When the metal with the most spin at interstitial H (charge 0; with a neutral H atom or a hole on O) in amorphous ternary oxide containing gallium and zinc in a mole ratio of 1 to 5 is calculated with HSE06 on r2SCAN geometries (remark: a learned potential made the glass; the isotropic part lacks core polarization; such forms are almost never the stable ones; some sites aren't minima in HSE06; some sites ionize in HSE06), the isotropic ⁶⁷Zn hyperfine coupling (mean over 9 sites where that is Zn) is -45.0 MHz, the isotropic ⁶⁷Zn hyperfine coupling (lowest of 9 sites where that is Zn) is -88.0 MHz, the isotropic ⁶⁷Zn hyperfine coupling (highest of 9 sites where that is Zn) is 4.0 MHz, the scatter (1σ) of the isotropic ⁶⁷Zn hyperfine coupling (over 9 sites where that is Zn) is 31 MHz, the isotropic ⁶⁷Zn hyperfine coupling (mean over the 3 sites where it's bonded to 3 O and 1 H) is -27.0 MHz and the isotropic ⁶⁷Zn hyperfine coupling (mean over the 6 sites where it's bonded to 4 O and 1 H) is -55.0 MHz.
When a Zn atom (neighbours O at 1.86, 1.87 and 2.02 Å; nearest metal Zn at 2.79 Å; 1.94 Å from the defect) at an O vacancy (charge +1; the missing O was bonded to 1 Ga and 2 Zn; nearest metals Ga at 1.6 Å, Zn at 1.9 Å, Zn at 1.9 Å, Zn at 3.4 Å and Zn at 3.5 Å) in amorphous ternary oxide containing gallium and zinc in a mole ratio of 1 to 1 is calculated with r²SCAN (remark: not checked against measurements; a learned potential made the glass; the isotropic part lacks core polarization; this form is never the stable one in HSE06), the contact hyperfine coupling to the Zn-67 nucleus is 36.9 MHz, the smallest-magnitude principal value of the ⁶⁷Zn hyperfine tensor is 29.5 MHz, the intermediate-magnitude principal value of the ⁶⁷Zn hyperfine tensor is 34.4 MHz and the principal ⁶⁷Zn HFCC (largest in magnitude) is 46.8 MHz.
We ran HSE06 on r2SCAN geometries on a Zn atom (neighbours O at 1.97, 1.98 and 1.98 Å; nearest metal Zn at 2.79 Å; 1.88 Å from the defect) at an O vacancy (charge +1; the missing O was bonded to 4 Zn; nearest metals Zn at 1.9 Å, Zn at 1.9 Å, Zn at 2.0 Å, Zn at 2.1 Å and Zn at 3.5 Å) in amorphous ternary oxide containing indium and zinc in a mole ratio of 1 to 5 (remark: not checked against measurements; a learned potential made the glass; it may ionize in a larger cell; the isotropic part lacks core polarization; this form is never the stable one in HSE06) and found that its contact hyperfine coupling to the Zn-67 nucleus is 188 MHz, its smallest-magnitude principal value of the ⁶⁷Zn hyperfine tensor is 180 MHz, its intermediate-magnitude principal value of the ⁶⁷Zn hyperfine tensor is 181 MHz and its principal ⁶⁷Zn HFCC (largest in magnitude) is 202 MHz.
When a Zn atom (neighbours O at 1.86, 1.96 and 1.98 Å; nearest metal Zn at 2.87 Å; 2.13 Å from the defect) at an O vacancy (charge +1; the missing O was bonded to 1 In, 1 Ga and 1 Zn; nearest metals In at 1.8 Å, Zn at 2.1 Å, Ga at 2.8 Å, In at 3.0 Å and Ga at 3.3 Å) in low-density amorphous InGaZnO4 (5.24 g/cm³) is calculated with r²SCAN (remark: not checked against measurements; a learned potential made the glass; the isotropic part lacks core polarization; this form is never the stable one in HSE06), the contact hyperfine coupling to the Zn-67 nucleus is 7.0 MHz, the smallest-magnitude principal value of the ⁶⁷Zn hyperfine tensor is 4.5 MHz, the intermediate-magnitude principal value of the ⁶⁷Zn hyperfine tensor is 6.2 MHz and the principal ⁶⁷Zn HFCC (largest in magnitude) is 10.2 MHz.
We ran HSE06 on r2SCAN geometries on a Zn atom (neighbours O at 1.86, 1.90 and 1.97 Å; nearest metal Ga at 2.83 Å; 2.01 Å from the defect) at an O vacancy (charge +1; the missing O was bonded to 1 In, 1 Ga and 1 Zn; nearest metals Ga at 1.7 Å, Zn at 2.0 Å, In at 2.1 Å, In at 3.3 Å and Zn at 3.4 Å) in amorphous In-Ga-Zn oxide (In:Ga:Zn = 2:1:2) (remark: not checked against measurements; a learned potential made the glass; the structure isn't a minimum in HSE06; the isotropic part lacks core polarization; this form is never the stable one in HSE06) and found that its contact hyperfine coupling to the Zn-67 nucleus is 20.0 MHz, its smallest-magnitude principal value of the ⁶⁷Zn hyperfine tensor is 10.4 MHz, its intermediate-magnitude principal value of the ⁶⁷Zn hyperfine tensor is 16.1 MHz and its principal ⁶⁷Zn HFCC (largest in magnitude) is 33.6 MHz.
When a Zn atom (neighbours O at 1.94, 2.00 and 2.00 Å; nearest metal Zn at 2.84 Å; 1.94 Å from the defect) with the most spin in its sphere at an O vacancy (charge +1; the missing O was bonded to 1 In and 3 Zn; nearest metals Zn at 1.9 Å, Zn at 2.0 Å, Zn at 2.1 Å, In at 2.2 Å and Zn at 3.1 Å) in amorphous In-Zn oxide (In:Zn = 1:3) is calculated with r²SCAN (remark: not checked against measurements; a learned potential made the glass; it may ionize in a larger cell; the isotropic part lacks core polarization; this form is never the stable one in HSE06), the contact hyperfine coupling to the Zn-67 nucleus is 266 MHz, the smallest-magnitude principal value of the ⁶⁷Zn hyperfine tensor is 257 MHz, the intermediate-magnitude principal value of the ⁶⁷Zn hyperfine tensor is 258 MHz and the principal ⁶⁷Zn HFCC (largest in magnitude) is 284 MHz.
We ran LAK on r2SCAN geometries on the metal with the most spin at interstitial H (charge 0; with a neutral H atom or a hole on O) in amorphous 5:1:6 indium-gallium-zinc oxide (remark: a learned potential made the glass; the isotropic part lacks core polarization; such forms are almost never the stable ones; most sites ionize in HSE06) and found that its isotropic ⁶⁷Zn hyperfine coupling (mean over 9 sites where that is Zn) is -39.0 MHz, its isotropic ⁶⁷Zn hyperfine coupling (lowest of 9 sites where that is Zn) is -82.0 MHz, its isotropic ⁶⁷Zn hyperfine coupling (highest of 9 sites where that is Zn) is 5.0 MHz, its scatter (1σ) of the isotropic ⁶⁷Zn hyperfine coupling (over 9 sites where that is Zn) is 25 MHz, its isotropic ⁶⁷Zn hyperfine coupling (mean over the 3 sites where it's bonded to 3 O and 1 H) is -17.0 MHz and its isotropic ⁶⁷Zn hyperfine coupling (mean over the 6 sites where it's bonded to 4 O and 1 H) is -50.0 MHz.
We ran LAK on r2SCAN geometries on a Zn atom (neighbours O at 1.95, 1.98, 2.01 and 2.04 Å; nearest metal Ga at 3.01 Å; 3.17 Å from the defect) at interstitial H (charge 0; as H on metal; nearest metals Zn at 1.6 Å, Ga at 2.6 Å, Zn at 3.2 Å, Ga at 3.4 Å and In at 3.4 Å) in amorphous 1:2:1 indium-gallium-zinc oxide (remark: a learned potential made the glass; the structure isn't a minimum in HSE06; the isotropic part lacks core polarization; this form is never the stable one in HSE06) and found that its contact hyperfine coupling to the Zn-67 nucleus is -9.2 MHz, its smallest-magnitude principal value of the ⁶⁷Zn hyperfine tensor is -8.4 MHz, its intermediate-magnitude principal value of the ⁶⁷Zn hyperfine tensor is -9.1 MHz and its principal ⁶⁷Zn HFCC (largest in magnitude) is -10.1 MHz.